## diffusion of the pair of substitutional Ti and a vacancy on Al sites along the (112)[1-10] symmetric tilt grain boundary in θ-CuAl2
RPBE results
remark: not checked against measurements; the defect's lowest form includes an antisite, and might come apart
segregation energy of the defect from the CuAl2 lattice interior (negative = trapped at the boundary): -0.52 eV